Simulation summary

t-phase Hf0.5Zr0.5O2 (space group P42/nmc) with 18.8 cation% Sn (stress-free, Hf13Zr13Sn6O64 SQS supercell, one configuration) was studied in r²SCAN (remark: the same calculation in r2SCAN+rVV10 missed its lab check), where its relative energy (polar Pca2_1 phase = 0) equals 38.0 meV per formula unit.
Within r²SCAN, H in an interstitial position in cubic GaAs (charge state -1) is found to have an on-site IFC of H (softest axis) of 2.1 eV/Å², an on-site force constant of H along the intermediate principal axis of 2.1 eV/Å² and an on-site IFC of H (stiffest axis) of 8.4 eV/Å².
Within ωB97M-V//ωB97X-D3(BJ), the SiCl + SiH3O dissociation channel of the isolated SiCl(OSiH3) molecule (remark: not checked against measurements) is found to have a dissociation energy at 0 K of 5.52 eV.
the La-Au compound LaAu (Pnma) (structure optimized with r2SCAN, axes chosen so that a > c > b) was studied in r2SCAN + Boltzmann transport with a constant mean free path (remark: not checked against measurements), where its orbital MR (B ⊥ I, Bλ = 100 T nm, three-axis average) equals 4.6 %, its orbital MR (B ⊥ I, Bλ = 1000 T nm, three-axis average) equals 110 %, its longitudinal orbital magnetoresistance Δρ/ρ at Bℓ = 100 T nm, averaged over three axes equals 2.0 % and its longitudinal orbital magnetoresistance Δρ/ρ at Bℓ = 1000 T nm, averaged over three axes equals 29 %.